Calculated properties

InSnTe in R-3m; r2SCAN+rVV10 (remark: Its ground state's k-mesh showed a far wider gap than its calculated bands have, so these runs had an insulator's smearing and k-points, and their numbers may be far off); one-dimensional r.m.s. amplitude of vibration of indium atoms at 0 K: 0.046 angstrom; one-dimensional r.m.s. amplitude of vibration of tin atoms at 0 K: 0.046 angstrom; one-dimensional r.m.s. amplitude of vibration of tellurium atoms at 0 K: 0.045 angstrom
Pt2CuIn in P4/mmm; r2SCAN + SOC (remark: The undoped crystal's own electrons and holes change the coefficient by 10 μV/K or more up to 10²¹ per cm³ at 300 K, up to 10²¹ at 600 K and up to 10²¹ at 900 K, and the second set's often at heavier doping and lower temperature too. Those values hang on the overlap, and on giving electrons and holes the same relaxation time); Seebeck coefficient at zero doping and T = 300 K: 1 uV/K; Seebeck coefficient at zero doping and T = 600 K: 1 uV/K; Seebeck coefficient at zero doping and T = 900 K: 1 uV/K
Sr2AlGeP in P21/m; r2SCAN and r2SCAN+rVV10; static ε_r: 20
Sn(PF6)F in P1; HSE; high-frequency dielectric constant: 2.44; real part of the refractive index: 1.56; n_max − n_min: 0.015; sub-bandgap reflectance: 0.048; electronic contribution to the polarizability: 8.60 Å³ per formula unit
La3Mo2O10 in P1; r2SCAN+U and HSE06; square of the largest thickness-shear coupling factor k: 3.4 %; max. e31,f (clamped film): 0.96 C m⁻²; max. energy harvesting FoM: 3.7 GPa
zinc-blende BeSe in F-43m; r²SCAN; Fröhlich polaron constant α of conduction electrons: 0.387; E_b (electron polaron): 28 meV; effective mass of the electron polaron: 0.38 m₀; Fröhlich coupling constant α for holes: 0.504; hole polaron binding energy: 36 meV; m* (hole polaron): 0.66 m₀
Ag2CdSiSe4 in I-42m, valence-band holes; r2SCAN + SOC (remark: The undoped crystal's own electrons and holes change the coefficient by 10 μV/K or more up to 10¹⁹ per cm³ at 900 K, and the second set's often at heavier doping and lower temperature too. Those values hang on the gap, and on giving electrons and holes the same relaxation time. r2SCAN usually makes a gap too narrow. HSE06 gives these bands a gap of 1.40 eV); S (300 K, doping 1e+18 cm⁻³): 590 uV/K; S (300 K, doping 1e+19 cm⁻³): 392 uV/K; S (300 K, doping 1e+20 cm⁻³): 199 uV/K; S (300 K, doping 1e+21 cm⁻³): 63 uV/K
Ba3Ag2Zn2P4 in P-3m1; r2SCAN+rVV10; enthalpy of formation: -0.8 eV/atom
CN in Pnnm, at 600 K; r²SCAN; frequency below which phonons contribute 50% of κ_L in 100 nm grains: 480 1/cm; frequency below which phonons contribute 90% of κ_L in 100 nm grains: 891 1/cm
Tl2HgSnTe4 in I-42m; r2SCAN + SOC (remark: The undoped crystal's own electrons and holes change the coefficient by 10 μV/K or more up to 10¹⁸ per cm³ at 300 K, up to 10¹⁹ at 600 K and up to 10²⁰ at 900 K, and the second set's often at heavier doping and lower temperature too. Those values, of which some even have their sign reversed, hang on the gap, and on giving electrons and holes the same relaxation time. r2SCAN usually makes a gap too narrow. HSE06 gives these bands a gap of 0.38 eV); Seebeck coefficient at zero doping and T = 300 K: -212 uV/K; Seebeck coefficient at zero doping and T = 600 K: -157 uV/K; Seebeck coefficient at zero doping and T = 900 K: -144 uV/K
wurtzite GaN in P63mc; r²SCAN; static ε_r: 10; vs lab value: static permittivity 9 (hexagonal, 298 K)
Cs3(NH3)4F3 in I-43d; r²SCAN; second-order elastic constant C11: 35.8 GPa; second-order elastic constant C12: 18.1 GPa; second-order elastic constant C44: 9.2 GPa
YScO2S in P4mm; r²SCAN; largest component of the Pockels tensor: 5.33 pm/V; largest EO figure of merit n³r: 51.0 pm/V; max. EO figure of merit n³r/ε_r (ε_r parallel to the field): 5.28 pm/V
Cu2Al2Te3S in C2; r2SCAN+rVV10 and r2SCAN; ν of the strongest IR band: 392 1/cm; intensity of the strongest infrared line: 676 km/mol; infrared intensity sum: 2042 km/mol; highest LO frequency of the IR-active modes: 420 1/cm
LaTaN3 in Cm; r²SCAN; second-order elastic constant C46: 7.1 GPa
ordered Mg0.5Cd0.5Te in R3m, for T = 300 K; r2SCAN+rVV10; 50% thermal conductivity accumulation frequency: 26 1/cm; 90% thermal conductivity accumulation frequency: 64 1/cm
La6MgGe2Se14 in P3; r2SCAN+rVV10 (remark: without LO-TO splitting); highest phonon wavenumber at q = 0 (without LO–TO splitting): 305 1/cm
Sr4MgRe2O12 in R-3m, electrons as charge carriers; r2SCAN + SOC; max. power factor/τ (T = 300 K): 22 ×10¹⁰ W/(m K² s); max. power factor/τ (T = 600 K): 28 ×10¹⁰ W/(m K² s); max. power factor/τ (T = 900 K): 28 ×10¹⁰ W/(m K² s)
BaRh(PO4)2 in C2/m; r²SCAN; average on-site harmonic force constant for barium: 75 N/m; average on-site harmonic force constant for rhodium: 616 N/m; average on-site harmonic force constant for phosphorus: 860 N/m; average on-site harmonic force constant for oxygen: 324 N/m
CaSnTeO6 in P312, electrons as charge carriers; HSE06 + SOC; S (900 K, doping 1e+18 cm⁻³): -528 uV/K; S (900 K, doping 1e+19 cm⁻³): -332 uV/K; S (900 K, doping 1e+20 cm⁻³): -151 uV/K
CuCrO2 in R-3m, at 300 K; r2SCAN+U; phonon thermal conductivity in the a direction inside one 100 nm grain: 27 W m-1 K-1; κ_L ∥ b (within one 100 nm grain): 27 W m-1 K-1; c-axis lattice thermal conductivity of a single 100 nm grain: 34 W m-1 K-1
BeGeAsP in Cc, for T = 600 K; r²SCAN; lattice thermal conductivity κ_L: 21 W m-1 K-1; phonon thermal conductivity of the isotopically pure crystal: 22 W m-1 K-1; phonon thermal conductivity for a grain size of 100 nm: 8.9 W m-1 K-1; lattice thermal diffusivity α_L: 10 mm²/s; constant-volume heat capacity: 2.11 MJ/(m³ K); heat-capacity-weighted mean anharmonic linewidth relative to frequency (%): 0.82
MgFe2O5 in Cmcm; PBEsol+U; static ε_r: 30
Mn4SiO4(TeO3)Cl2 in P21/m; HSE; high-frequency dielectric constant: 3.58; real part of the refractive index: 1.89; n_max − n_min: 0.092; sub-bandgap reflectance: 0.095; electronic contribution to the polarizability: 24.3 Å³ per formula unit